At the r2SCAN+rVV10//rev-vdW-DF2 level, the dissociation of adsorbed SiCl$_4$ into adsorbed SiCl$_3$ and adsorbed Cl on the Si-terminated (021) surface of C49-TiSi$_2$ (indexed with a < c < b) (remark: the same calculation in rev-vdW-DF2 missed its lab check; DFT didn't follow the whole path) shows an activation barrier relative to the adsorbed reactant of 0.63 eV and an energy of the activated complex relative to the reactant in the gas phase of 0.27 eV.
According to RPBE//rev-vdW-DF2, the reaction SiCl2N(CH3)2* → SiClN(CH3)2* + Cl* on Si-terminated NiSi2(111) has an activation barrier relative to the adsorbed reactant of 0.89 eV.
According to rev-vdW-DF2, the reaction CH2C* → CHC* + H* on Si-terminated IrSi(011) (axes b < a < c) (remark: this method missed its lab check) has an activation barrier relative to the adsorbed reactant of 1.17 eV.
At the r2SCAN+rVV10//rev-vdW-DF2 level, hydrogen transfer from adsorbed CHNH to the Si-terminated HfSi(210) surface (b < c < a setting) to form adsorbed CNH (remark: the same calculation in rev-vdW-DF2 missed its lab check) shows an activation barrier relative to the adsorbed reactant of 0.91 eV.
According to rev-vdW-DF2, the decomposition of adsorbed Al(N(CH$_3$)$_2$)(acac) to adsorbed Al(acac) and N(CH$_3$)$_2$ fragments on RhAl(110) with Al/Rh termination (acac: acetylacetonate) (remark: this method missed its lab check) has an activation barrier relative to the adsorbed reactant of 1.06 eV.
At the optB88-vdW//rev-vdW-DF2 level, HF* dissociation to F* and H* on the Mo(110) surface (remark: the same calculation in rev-vdW-DF2 missed its lab check) shows an activation barrier relative to the adsorbed reactant of 0.11 eV and an energy of the activated complex relative to the reactant in the gas phase of -0.21 eV.
At the r2SCAN+rVV10//rev-vdW-DF2 level, the reaction Co(CO)2* → Co(CO)* + CO* on Co/Si-terminated CoSi(100) precovered with 8.5 SiCl per nm² (lateral cell area: 1.17 nm²) (remark: the same calculation in rev-vdW-DF2 missed its lab check on clean surfaces' barriers; the layer rearranges into a higher form than its reference, and a lower one may exist; the search may have missed a lower arrangement of the layer; only an estimate, as no saddle converged; the slab's lower magnetic state isn't used) shows an activation barrier relative to the adsorbed reactant of 0.54 eV and an E$_{TS}$ − E(separately adsorbed products) of 1.74 eV.
At the RPBE//rev-vdW-DF2 level, CCHCO* → CHC* + CO* on Ru(10$\bar{1}$5) shows an activation barrier relative to the adsorbed reactant of 0.00 eV.
According to RPBE//rev-vdW-DF2, the surface dissociation step AlH(CH$_3$)$_2$Cl* + * → Al(CH$_3$)$_2$Cl* + H* on Al/Sc-terminated Al$_3$Sc(111) has an activation barrier relative to the adsorbed reactant of 0.09 eV.
At the RPBE//rev-vdW-DF2 level, SiBrCH3* → SiCH3* + Br* on the Si-terminated tetragonal WSi2(112) surface shows an activation barrier relative to the adsorbed reactant of 0.23 eV.
According to rev-vdW-DF2, CH$_3$NH$_2$* → CH$_3$* + NH$_2$* on Si-terminated RhSi(011) (MnP-type, b < a < c) (remark: this method missed its lab check) has an activation barrier relative to the adsorbed reactant of 1.80 eV and an energy of the activated complex relative to the reactant in the gas phase of 0.35 eV.
According to rev-vdW-DF2, the reaction cyclo[CCHCHCHCH]* → cyclo[CCCHCHCH]* + H* on Si-terminated ZrSi2(021) (axes c < a < b) (remark: this method missed its lab check) has an activation barrier relative to the adsorbed reactant of 0.83 eV.
At the optB88-vdW//rev-vdW-DF2 level, the reaction Al(CH3)3* → Al(CH3)2* + CH3* on Al-terminated RuAl(100) precovered with 6.5 CH3 per nm² (lateral cell area: 1.07 nm²) (remark: the same calculation in rev-vdW-DF2 missed its lab check on clean surfaces' barriers; the layer rearranges into a higher form than its reference, and a lower one may exist; only an estimate, as no saddle converged) shows an activation barrier relative to the adsorbed reactant of 1.32 eV and an energy of the activated complex relative to the reactant in the gas phase of 0.73 eV.
At the rev-vdW-DF2 level, Ir(CH$_2$CHCCH$_2$)_ads → Ir_ads + CH$_2$CHCCH$_2$_ads on iridium (211) (remark: this method missed its lab check; the saddle is mainly another motion than the bond's breaking) shows an activation barrier relative to the adsorbed reactant of 0.99 eV.
According to r2SCAN+rVV10//rev-vdW-DF2, the reaction Ni(CH3N(CH3)CH2C(CH3)O)* → Ni* + CH3N(CH3)CH2C(CH3)O* on Al/Ni-terminated NiAl(110) (remark: the same calculation in rev-vdW-DF2 missed its lab check) has an activation barrier relative to the adsorbed reactant of 1.09 eV.
According to optB88-vdW//rev-vdW-DF2, bromine transfer from adsorbed SiHBr to the Si-terminated TiSi(210) surface (b < c < a setting) to form adsorbed SiH (remark: the same calculation in rev-vdW-DF2 missed its lab check) has an activation barrier relative to the adsorbed reactant of 0.14 eV.
At the rev-vdW-DF2 level, the reaction CCO* → CO* + C* on Rh(211) (remark: this method missed its lab check) shows an activation barrier relative to the adsorbed reactant of 0.45 eV.
According to optB88-vdW//rev-vdW-DF2, the reaction dmbd* → CH3C(CH)C(CH2)CH3* + H* on Ru/Si-terminated CsCl-type RuSi(110) (dmbd: 2,3-dimethylbutadiene) (remark: the same calculation in rev-vdW-DF2 missed its lab check) has an activation barrier relative to the adsorbed reactant of 1.29 eV and an energy of the activated complex relative to the reactant in the gas phase of -0.12 eV.
At the r2SCAN+rVV10//rev-vdW-DF2 level, the decomposition of surface-bound SiH$_3$Cl to surface-bound SiH$_3$ and chlorine adatom on Cu(111) (remark: the same calculation in rev-vdW-DF2 missed its lab check) shows an activation barrier relative to the adsorbed reactant of 0.30 eV and an energy of the activated complex relative to the reactant in the gas phase of -0.50 eV.
According to r2SCAN+rVV10//rev-vdW-DF2, SiHCl$_2$* → SiHCl* + Cl* on the Si-terminated TaSi$_2$(10$\bar{1}$2) surface (remark: the same calculation in rev-vdW-DF2 missed its lab check) has an activation barrier relative to the adsorbed reactant of 0.29 eV.
At the RPBE//rev-vdW-DF2 level, the surface dissociation step (CH$_3$)$_3$CNH$_2$* + * → CH$_3$C(CH$_2$)(CH$_3$)NH$_2$* + H* on N/Ti-terminated TiN(100) shows an activation barrier relative to the adsorbed reactant of 1.60 eV and an energy of the activated complex relative to the reactant in the gas phase of 1.50 eV.
At the r2SCAN+rVV10//rev-vdW-DF2 level, the reaction CO* → C* + O* on Co/Si-terminated CoSi2(110) (remark: the same calculation in rev-vdW-DF2 missed its lab check; a much lower path may exist) shows an activation barrier relative to the adsorbed reactant of 2.14 eV and an energy of the activated complex relative to the reactant in the gas phase of 0.30 eV.
At the rev-vdW-DF2 level, CH$_2$CH* → CH$_2$* + CH* on hex. MoSi$_2$(10$\bar{1}$1) (Si-term.) (remark: this method missed its lab check) shows an activation barrier relative to the adsorbed reactant of 1.01 eV.
According to r2SCAN+rVV10//rev-vdW-DF2, Al(CH$_2$CHCH$_2$)(C$_2$H$_5$)(a) → Al(C$_2$H$_5$)(a) + CH$_2$CHCH$_2$(a), CoAl(110), Al/Co termination (remark: the same calculation in rev-vdW-DF2 missed its lab check; the slab's lower magnetic state isn't used) has an activation barrier relative to the adsorbed reactant of 0.17 eV.